MgZnSi2P4 [I-4]
functional: rVV10
calculated band gap: 1.38 eV